First-principles data

Formula, System, Functional, Remark, Result
isolated neutral Ga–Sr diatomic system, "head-on impact, CM-frame energies, lowest electronic state obtained", scalar-relativistic CCSD(T), not checked against measurements, distance of closest approach r0 at E = 1000 eV 0.610 Å; distance of closest approach r0 at E = 3000 eV 0.4259 Å
isolated neutral Al–Ti diatomic system, "head-on impact, CM-frame energies, lowest electronic state obtained", scalar-relativistic r2SCAN, not checked against measurements; r2SCAN's free Ti atom has a configuration that isn't the lowest in CCSD(T), distance of closest approach r0 at E = 1 eV 1.875 Å; distance of closest approach r0 at E = 3 eV 1.730 Å; distance of closest approach r0 at E = 10 eV 1.455 Å; distance of closest approach r0 at E = 30 eV 1.192 Å; distance of closest approach r0 at E = 100 eV 0.920 Å
isolated neutral Ne–Ge diatomic system, "head-on impact, CM-frame energies, lowest electronic state obtained", scalar-relativistic MP2, not checked against measurements, distance of closest approach r0 at E = 1 eV 1.936 Å; distance of closest approach r0 at E = 3 eV 1.640 Å; distance of closest approach r0 at E = 10 eV 1.340 Å; distance of closest approach r0 at E = 30 eV 1.100 Å; distance of closest approach r0 at E = 100 eV 0.862 Å; distance of closest approach r0 at E = 1000 eV 0.4297 Å
isolated neutral C–Xe diatomic system, "head-on impact, CM-frame energies, lowest electronic state obtained", scalar-relativistic LDA, not checked against measurements, distance of closest approach r0 at E = 1000 eV 0.4388 Å; distance of closest approach r0 at E = 3000 eV 0.2771 Å
isolated neutral Ca–Mo diatomic system, "head-on impact, CM-frame energies, lowest electronic state obtained", scalar-relativistic MP2, "not checked against measurements; less sure, as one determinant describes the pair poorly", distance of closest approach r0 at E = 1 eV 2.368 Å; distance of closest approach r0 at E = 3 eV 1.912 Å
isolated neutral Mo–Te diatomic system, "head-on impact, CM-frame energies, lowest electronic state obtained", scalar-relativistic PBE0, not checked against measurements, distance of closest approach r0 at E = 1000 eV 0.707 Å; distance of closest approach r0 at E = 3000 eV 0.507 Å
isolated neutral Zn–Se diatomic system, "head-on impact, CM-frame energies, lowest electronic state obtained", scalar-relativistic ωB97M-V, not checked against measurements, distance of closest approach r0 at E = 1 eV 1.776 Å; distance of closest approach r0 at E = 3 eV 1.668 Å; distance of closest approach r0 at E = 10 eV 1.481 Å; distance of closest approach r0 at E = 30 eV 1.261 Å; distance of closest approach r0 at E = 100 eV 1.006 Å; distance of closest approach r0 at E = 300 eV 0.799 Å
isolated neutral F–Rh diatomic system, "head-on impact, CM-frame energies, lowest electronic state obtained", scalar-relativistic MP2, not checked against measurements, distance of closest approach r0 at E = 1 eV 1.430 Å; distance of closest approach r0 at E = 3 eV 1.376 Å; distance of closest approach r0 at E = 10 eV 1.255 Å; distance of closest approach r0 at E = 30 eV 1.089 Å; distance of closest approach r0 at E = 100 eV 0.863 Å; distance of closest approach r0 at E = 300 eV 0.660 Å
isolated neutral As–Ag diatomic system, "head-on impact, CM-frame energies, lowest electronic state obtained", scalar-relativistic MP2, not checked against measurements, distance of closest approach r0 at E = 1 eV 1.873 Å; distance of closest approach r0 at E = 3 eV 1.767 Å; distance of closest approach r0 at E = 10 eV 1.581 Å; distance of closest approach r0 at E = 30 eV 1.366 Å; distance of closest approach r0 at E = 100 eV 1.115 Å; distance of closest approach r0 at E = 300 eV 0.887 Å
isolated neutral P–Br diatomic system, "head-on impact, CM-frame energies, lowest electronic state obtained", scalar-relativistic Hartree-Fock, not checked against measurements, distance of closest approach r0 at E = 1 eV 1.783 Å; distance of closest approach r0 at E = 3 eV 1.687 Å; distance of closest approach r0 at E = 10 eV 1.511 Å; distance of closest approach r0 at E = 30 eV 1.294 Å; distance of closest approach r0 at E = 100 eV 1.007 Å; distance of closest approach r0 at E = 300 eV 0.737 Å
isolated neutral Ca–Cs diatomic system, "head-on impact, CM-frame energies, lowest electronic state obtained", scalar-relativistic MP2, not checked against measurements, distance of closest approach r0 at E = 1 eV 3.157 Å; distance of closest approach r0 at E = 3 eV 2.527 Å; distance of closest approach r0 at E = 30 eV 1.575 Å; distance of closest approach r0 at E = 100 eV 1.191 Å; distance of closest approach r0 at E = 300 eV 0.886 Å; distance of closest approach r0 at E = 1000 eV 0.612 Å
isolated neutral Mo–Cd diatomic system, "head-on impact, CM-frame energies, lowest electronic state obtained", scalar-relativistic CCSD(T), not checked against measurements, distance of closest approach r0 at E = 1000 eV 0.697 Å; distance of closest approach r0 at E = 3000 eV 0.495 Å
isolated neutral Al–Ru diatomic system, "head-on impact, CM-frame energies, lowest electronic state obtained", scalar-relativistic ωB97M-V, not checked against measurements, distance of closest approach r0 at E = 1 eV 1.689 Å; distance of closest approach r0 at E = 3 eV 1.611 Å; distance of closest approach r0 at E = 10 eV 1.450 Å; distance of closest approach r0 at E = 30 eV 1.243 Å; distance of closest approach r0 at E = 100 eV 0.989 Å; distance of closest approach r0 at E = 300 eV 0.748 Å
isolated neutral Zr–Tc diatomic system, "head-on impact, CM-frame energies, lowest electronic state obtained", scalar-relativistic MP2, "not checked against measurements; less sure, as one determinant describes the pair poorly; far from CCSD(T), as second order isn't enough", distance of closest approach r0 at E = 1 eV 1.551 Å; distance of closest approach r0 at E = 3 eV 1.522 Å; distance of closest approach r0 at E = 10 eV 1.442 Å
an isolated pair of neutral Nb and Re atoms, "lowest electronic state found, head-on collision, by centre-of-mass energy", scalar-relativistic r2SCAN, not checked against measurements, distance of closest approach r0 at E = 300 eV 0.939 Å; distance of closest approach r0 at E = 1000 eV 0.710 Å; distance of closest approach r0 at E = 3000 eV 0.523 Å
isolated neutral N–Sc diatomic system, "head-on impact, CM-frame energies, lowest electronic state obtained", scalar-relativistic LDA, not checked against measurements, distance of closest approach r0 at E = 3000 eV 0.2086 Å
isolated neutral Kr–I diatomic system, "head-on impact, CM-frame energies, lowest electronic state obtained", scalar-relativistic CCSD(T), not checked against measurements, distance of closest approach r0 at E = 1000 eV 0.694 Å; distance of closest approach r0 at E = 3000 eV 0.4859 Å
isolated neutral B–Ge diatomic system, "head-on impact, CM-frame energies, lowest electronic state obtained", scalar-relativistic ωB97M-V, not checked against measurements, distance of closest approach r0 at E = 1000 eV 0.3389 Å; distance of closest approach r0 at E = 3000 eV 0.2055 Å
an isolated pair of neutral B and Cl atoms, "lowest electronic state found, head-on collision, by centre-of-mass energy", scalar-relativistic LDA, not checked against measurements, distance of closest approach r0 at E = 1000 eV 0.2886 Å; distance of closest approach r0 at E = 3000 eV 0.1615 Å
isolated neutral Li–Cd diatomic system, "head-on impact, CM-frame energies, lowest electronic state obtained", scalar-relativistic PBE0, not checked against measurements, distance of closest approach r0 at E = 1 eV 2.030 Å; distance of closest approach r0 at E = 3 eV 1.707 Å; distance of closest approach r0 at E = 10 eV 1.316 Å; distance of closest approach r0 at E = 30 eV 1.017 Å; distance of closest approach r0 at E = 100 eV 0.740 Å; distance of closest approach r0 at E = 300 eV 0.513 Å
isolated neutral Ag–Pt diatomic system, "head-on impact, CM-frame energies, lowest electronic state obtained", scalar-relativistic Hartree-Fock, "not checked against measurements; lacks spin-orbit coupling, which matters here", distance of closest approach r0 at E = 1 eV 2.165 Å; distance of closest approach r0 at E = 3 eV 2.018 Å; distance of closest approach r0 at E = 10 eV 1.781 Å; distance of closest approach r0 at E = 30 eV 1.529 Å; distance of closest approach r0 at E = 100 eV 1.239 Å
isolated neutral Fe–Hg diatomic system, "head-on impact, CM-frame energies, lowest electronic state obtained", scalar-relativistic ωB97M-V, not checked against measurements, distance of closest approach r0 at E = 1000 eV 0.655 Å; distance of closest approach r0 at E = 3000 eV 0.4768 Å
isolated neutral Cs–Os diatomic system, "head-on impact, CM-frame energies, lowest electronic state obtained", scalar-relativistic r2SCAN, not checked against measurements, distance of closest approach r0 at E = 300 eV 1.021 Å; distance of closest approach r0 at E = 1000 eV 0.765 Å; distance of closest approach r0 at E = 3000 eV 0.564 Å
isolated neutral Cr–Se diatomic system, "head-on impact, CM-frame energies, lowest electronic state obtained", scalar-relativistic MP2, not checked against measurements, distance of closest approach r0 at E = 1000 eV 0.547 Å